First-principles data

Ba3Hf2SnO9 (space group Pmmm), in the Ba3Ti2SnO9 lattice | PBE (remark: doubtful) | directionally averaged hole effective mass (harmonic mean) 1.112 m0
Nb2W2Mo (space group Cm) | PET-OMat-S (machine-learned potential) | atomic volume 16.8 Å3/atom
Co4InBi (space group P-6m2) | PBE | formation energy from the elements 0.41 eV per atom
ordered In0.5Ga0.5P0.5As0.5 (space group R3m), under biaxial strain of +3.6% in the (0001) plane, other dimensions fixed | r2SCAN | nearest-neighbor distance averaged over all atoms 2.526 Å | distance from gallium to the closest atom in its first coordination shell 2.474 Å | largest Ga–ligand distance in the first coordination shell 2.564 Å
Fe3CoPd4Ni4 (space group Pmm2), +0.8% isotropic strain within the (001) plane | PBEsol | electronic density of states near the Fermi level (within about 0.4 eV) 0.857 states/eV per atom | near-E_F spin polarization -60.38 % | highest spin magnetic moment among all atomic sites 3.096 Bohr magnetons | energy difference ΔE with respect to the unstrained lattice 1.474 meV per atom | half-trace of the in-plane stress tensor (compression negative) 2.216 GPa
WMo (space group Cmmm), +2% biaxial strain in the (001) plane, other dimensions held | PBE | nearest-neighbor distance averaged over all atoms 2.762 Å | distance from molybdenum to the closest atom in its first coordination shell 2.756 Å | largest Mo–ligand distance in the first coordination shell 2.805 Å
RuCo2NiSi8 (space group Cmmm) | PET-OMat-S (machine-learned potential) | incompressibility 160 GPa
ordered Mg0.5Zn0.5O (space group P3m1) | LDA | atomic volume 11.4 Å3/atom